First-principles data

With LAK on r²SCAN geometries, we obtain for an In atom (with a share of the trapped electrons; neighbours O at 2.15, 2.25, 2.27, 2.42 and 2.46 Å; nearest metal Ga at 2.98 Å; 1.86 Å from the defect) at an O vacancy (charge 0; the missing O was bonded to 2 In and 1 Ga; nearest metals In at 1.7 Å, In at 1.9 Å, Ga at 2.6 Å, Ga at 3.1 Å and Ga at 3.4 Å) in amorphous In-Ga-Zn oxide (In:Ga:Zn = 3:2:1) (remark: such values missed their lab check, which had only other elements; a learned potential made the glass) a quadrupole coupling constant C_Q of ¹¹⁵In of 135 MHz and an asymmetry η$_{Q}$ of the quadrupole coupling tensor of 0.79. Calculations on an In atom (bonded to 6 O at 2.10 to 2.33 Å) in amorphous InGaO_x (In/Ga = 2/1) (no defects, quench #6) with r²SCAN with semicore states (remark: such values missed their lab check, which had only other elements; a learned potential made the glass) yield a quadrupole coupling constant C_Q of ¹¹⁵In of 157 MHz. With LAK on r²SCAN geometries, we obtain for an In atom (bonded to 5 O; 2.64 Å from the defect) at interstitial H (charge +1; as a hydroxyl; nearest metals In at 2.6 Å, In at 2.6 Å, In at 2.6 Å, In at 2.8 Å and Zn at 2.8 Å) in amorphous InZnO_x (In/Zn = 5/1) (remark: such values missed their lab check, which had only other elements; a learned potential made the glass; includes a lasting rearrangement of the glass) a quadrupole coupling constant C_Q of ¹¹⁵In of -176 MHz. With LAK on r²SCAN geometries, we obtain for an In atom (bonded to 5 O; 3.56 Å from the defect) at an O vacancy (charge +2; the missing O was bonded to 3 In; nearest metals In at 2.0 Å, In at 2.3 Å, Zn at 3.3 Å, In at 3.3 Å and In at 3.6 Å) in amorphous In-Zn oxide (In:Zn = 2:1) (remark: such values missed their lab check, which had only other elements; a learned potential made the glass; the structure isn't a minimum in HSE06; includes a lasting rearrangement of the glass) a quadrupole coupling constant C_Q of ¹¹⁵In of 123 MHz. Calculations on an In atom (bonded to 4 O at 2.03 to 2.10 Å) in amorphous indium gallium zinc oxide with an atomic ratio of In:Ga:Zn = 4:1:1 (no defects, quench #7) with LAK on r²SCAN geometries (remark: such values missed their lab check, which had only other elements; a learned potential made the glass) yield a quadrupole coupling constant C_Q of ¹¹⁵In of 199 MHz. Calculations on an In atom (bonded to 6 O; 3.83 Å from the defect) at an O vacancy (charge +2; the missing O was bonded to 4 In; nearest metals In at 2.1 Å, In at 2.2 Å, In at 2.4 Å, In at 2.6 Å and In at 3.5 Å) in amorphous InGaO_x (In/Ga = 3/1) with DFT-r2SCAN (remark: such values missed their lab check, which had only other elements; a learned potential made the glass; the structure isn't a minimum in HSE06) yield a quadrupole coupling constant C_Q of ¹¹⁵In of 302 MHz and an asymmetry η$_{Q}$ of the quadrupole coupling tensor of 0.51. Calculations on an In atom (bonded to 5 O; 3.36 Å from the defect) at an O vacancy (charge +2; the missing O was bonded to 2 In and 1 Ga; nearest metals Ga at 1.8 Å, In at 2.0 Å, In at 2.5 Å, In at 3.4 Å and Zn at 3.5 Å) in amorphous In-Ga-Zn oxide (In:Ga:Zn = 3:1:1) with DFT-r2SCAN (remark: such values missed their lab check, which had only other elements; a learned potential made the glass; includes a lasting rearrangement of the glass) yield a quadrupole coupling constant C_Q of ¹¹⁵In of -136 MHz and an asymmetry η$_{Q}$ of the quadrupole coupling tensor of 0.83. Calculations on an In atom (bonded to 5 O at 2.06 to 2.33 Å) in amorphous In-Zn oxide (In:Zn = 1:2) (defect-free, quenched sample 5) with LAK on r²SCAN geometries (remark: such values missed their lab check, which had only other elements; a learned potential made the glass) yield a quadrupole coupling constant C_Q of ¹¹⁵In of -275 MHz. With r²SCAN with semicore states, we obtain for an In atom (bonded to 6 O at 2.07 to 2.36 Å) (the higher in coupling of 2 such) in amorphous indium gallium zinc oxide with an atomic ratio of In:Ga:Zn = 2:3:1 (no defects, quench #6) (remark: such values missed their lab check, which had only other elements; a learned potential made the glass; the sign means little, as η is near 1) a quadrupole coupling constant C_Q of ¹¹⁵In of -236 MHz. With HSE06 on r²SCAN geometries, we obtain for an In atom (with a share of the trapped electrons; neighbours O at 2.03, 2.15 and 2.17 Å; nearest metal Zn at 2.50 Å; 1.77 Å from the defect) at an O vacancy with one H 3.4 Å away (charge -1; as H on metal; the missing O was bonded to 4 Zn; the metals nearest to the vacant site are In at 1.8 Å, Zn at 1.9 Å, Zn at 1.9 Å, Zn at 2.7 Å and Zn at 3.1 Å) in amorphous InZnO_x (In/Zn = 1/3) (remark: such values missed their lab check, which had only other elements; a learned potential made the glass; it may ionize in a larger cell; metals trap two of the electrons, and in HSE06 such forms are almost never as stable as charge +1) a quadrupole coupling constant C_Q of ¹¹⁵In of -393 MHz and an asymmetry η$_{Q}$ of the quadrupole coupling tensor of 0.64. Calculations on an In atom (bonded to 6 O at 2.00 to 2.61 Å) in amorphous InGaO_x (In/Ga = 1/2) (no defects, quench #7) with LAK on r²SCAN geometries (remark: such values missed their lab check, which had only other elements; a learned potential made the glass) yield a quadrupole coupling constant C_Q of ¹¹⁵In of -351 MHz. With r²SCAN with semicore states, we obtain for an In atom (bonded to 5 O at 2.03 to 2.28 Å) in InGaZnO$_{4}$ (amorphous, quench rate = 3 K/ps) (no defects, quench #6) (remark: such values missed their lab check, which had only other elements; a learned potential made the glass) a quadrupole coupling constant C_Q of ¹¹⁵In of 75 MHz. Calculations on an In atom (bonded to 6 O at 2.10 to 2.36 Å) in amorphous InGaO_x (In/Ga = 1/5) (no defects, quench #5) with LAK on r²SCAN geometries (remark: such values missed their lab check, which had only other elements; a learned potential made the glass) yield a quadrupole coupling constant C_Q of ¹¹⁵In of 184 MHz. Calculations on an In atom (bonded to 5 O at 2.05 to 2.26 Å) in In$_{2}$O$_{3}$ with an amorphous structure (no defects, quench #5) with LAK on r²SCAN geometries (remark: such values missed their lab check, which had only other elements; a learned potential made the glass) yield a quadrupole coupling constant C_Q of ¹¹⁵In of 207 MHz.